First-principles data

orthorhombic PaCrSb2O8 (space group Cmmm, orthorhombic) was studied in r²SCAN+U, where its resistivity times mean free path along worst axis equals 249 ×10⁻¹⁶ Ω m².
monoclinic Pd5RhBa12 (space group C2/m, monoclinic) was studied in r²SCAN+rVV10, where its resistivity times mean free path along worst axis equals 93.6 ×10⁻¹⁶ Ω m².
hcp Tc (space group P63/mmc) was studied in r2SCAN, where its resistivity times mean free path along worst axis equals 5.68 ×10⁻¹⁶ Ω m².
tetragonal Al9Cu2Y (space group I41/amd, tetragonal) was studied in r2SCAN, where its resistivity times mean free path along worst axis equals 17.9 ×10⁻¹⁶ Ω m².
tetragonal Ir4MgY2Ge3 (space group P-4m2, tetragonal) was studied in r2SCAN, where its resistivity times mean free path along worst axis equals 20.2 ×10⁻¹⁶ Ω m².
Within r2SCAN, La2ScS3 (space group P-3m1) is found to have a resistivity times mean free path along worst axis of 14.5 ×10⁻¹⁶ Ω m².
Within r2SCAN, CrCo2Os (space group Cmcm) is found to have a resistivity times mean free path along worst axis of 21.8 ×10⁻¹⁶ Ω m² and a spin polarisation of current of 24 %.
tetragonal Al2Ag4Mg (space group I4/mmm, tetragonal) was studied in r2SCAN, where its resistivity times mean free path along worst axis equals 15.3 ×10⁻¹⁶ Ω m².
Within r2SCAN, monoclinic Nb3CS3 (space group P21/m, monoclinic) is found to have a resistivity times mean free path along worst axis of 111 ×10⁻¹⁶ Ω m².
Within r2SCAN, orthorhombic GaIn2Ba (space group Amm2, orthorhombic) is found to have a resistivity times mean free path along worst axis of 29.7 ×10⁻¹⁶ Ω m².
Within r2SCAN, monoclinic AlZn2La8 (space group C2/m, monoclinic) is found to have a resistivity times mean free path along worst axis of 28.2 ×10⁻¹⁶ Ω m².
SrLa3Co8P8 (space group P4/mmm) was studied in r2SCAN, where its resistivity times mean free path along worst axis equals 30.5 ×10⁻¹⁶ Ω m² and its spin polarisation of current equals 23 %.